According to r2SCAN+rVV10, monoclinic Cl₇Ga₂SbTe₄ (P2₁/c, No. 14) has an electron effective mass of 1.40 m_e.

At the DFT (r2SCAN) level, monoclinic CoHf₂Sn₂ (C2/m, No. 12) shows an electrons per atom (filled shells, Hf 5d) of 3.1, a band centre from the Fermi level (filled shells, Hf 5d) of -2.23 eV, an electrons per atom (filled shells, Co 3d) of 7.9, a band centre from the Fermi level (filled shells, Co 3d) of -1.99 eV, an electrons per atom (filled shells, Sn 5s) of 1.3 and a band centre from the Fermi level (filled shells, Sn 5s) of -8.22 eV.

At the r2SCAN+rVV10 level, tetragonal CsFI₂Pb (P4/mmm, No. 123) shows a formation energy of -1.7 eV/atom.

At the DFT (r2SCAN) level, SrZnSi (C2/m) shows a states at the Fermi level of 0.14 per eV per atom.

According to r2SCAN+rVV10, rhombohedral NaRbSbTl (R3m, No. 160) has a quadrupole coupling size (Sb) of 66.1 MHz and a highest NQR line (Sb) of 19.8 MHz.

According to DFT (r2SCAN), orthorhombic NY₃Zn (Cmcm, No. 63) has a quadrupole coupling size (N) of 0.269 MHz and a highest NQR line (N) of 0.232 MHz.

At the DFT (r2SCAN) level, tetragonal Ca₅GePd₂ (I4/mcm, No. 140) shows a quadrupole coupling size (Ge) of 9.15 MHz and a highest NQR line (Ge) of 1.52 MHz.

At the DFT (r2SCAN) level, D019 AlNi₃ shows a mean Bader basin volume (Ni) of 13.0 Å³ and a mean Bader basin volume (Al) of 5.1 Å³.